Compound	Case	Theory	Remark	Result
bare Si(001)-2×1	band of the symmetric Si-Cl stretch of Cl bonded to Si (one mode per cell) at the reacting site after the step SiH2Cl2(g) → SiHCl2* + H* (at the two atoms of one dimer (bare Si and bare Ge)), in-plane cell area of 2.4 nm²	DFT-PBEsol	not checked against measurements; the product may have lower forms; rough, from few k-points	infrared intensity (per cell, summed over both in-plane directions) 2.3 km/mol
a-SiO<sub>2</sub> surface at a coverage of 4.1 OH/nm²	band of the bend of OH bonded to Si (mixed with the Si-O stretch of OH bonded to Si; motion of the slab's own bonds; one mode per cell) at the reacting site after the step O-H* + SiCl4 → O-SiCl3* + HCl, in-plane cell area of 1.5 nm²	DFT-PBEsol	not checked against measurements; one small patch, and a learned potential made the glass; the product may have lower forms; less sure, as it couples to atoms that were held	infrared intensity (per cell, field normal to the surface) 0.0 km/mol
otherwise H-terminated Ge(110)	band of the antisymmetric deformation of GeH3 bonded to Ge (2 modes per cell) at the reacting site before the step GeH3* → GeH* + H2(g) (at two bonded surface atoms (Ge-GeH3 and Ge-H)), in-plane cell area of 1.4 nm²	DFT-PBEsol	not checked against measurements	infrared intensity (per cell, field normal to the surface) 2.2 km/mol
bare Cu(111)	band of the twist of CH2 bonded to C and S (mixed with the rock of CH3 bonded to C; the higher in wavenumber of 2 such; one mode per cell) at the reacting site after the step EtSH → SEt* + H* (EtSH dissociates at a bond to H), 0.9 nm² cell	r2SCAN+rVV10	not checked against measurements; the product may have lower forms	infrared intensity (per cell, field normal to the surface) 0.0 km/mol
adsorbate-free β-Si<sub>3</sub>N<sub>4</sub>(0001) surface	band of the antisymmetric C-H stretch of CH2 bonded to C and N (one mode per cell) at the reacting site after the step Hf(NEtMe)4 → Hf(NEtMe)3* + NEtMe*, in-plane cell area of 1.5 nm²	DFT-PBEsol	not checked against measurements; the product may have lower forms	infrared intensity (per cell, field normal to the surface) 15 km/mol
hydroxylated monoclinic HfO2(001), with 7.6 bridging OH per nm²	band of the O-H stretch of hydrogen-bonded OH bonded to two Hf (3 modes per cell) at the reacting site before the step O-H* + HfCl4 → O-HfCl3* + HCl, 1.1 nm² cell	DFT-PBEsol	not checked against measurements	infrared intensity (per cell, field normal to the surface) 7.4 km/mol
amorphous Ta2O5 with 4.7 OH per nm²	band of the O-H stretch of OH bonded to two Ta (the lower in wavenumber of 2 such; one mode per cell), 1.3 nm² cell	r2SCAN+rVV10	not checked against measurements; one small patch, and a learned potential made the glass	infrared intensity (per cell, field normal to the surface) 2.1 km/mol
(NH<sub>2</sub> + H)/AlN(10-10) at full coverage (one NH<sub>2</sub> atop each surface Al, one H atop each surface N)	band of the N-H stretch of weakly hydrogen-bonded NH bonded to Al and Si (one mode per cell) at the reacting site after the step N-H* + SiMe3(NMe2) → N-SiMe3* + HNMe2, in-plane cell area of 0.9 nm²	DFT-PBEsol	not checked against measurements; the product may have lower forms; rough, from few k-points	infrared intensity (per cell, summed over both in-plane directions) 180 km/mol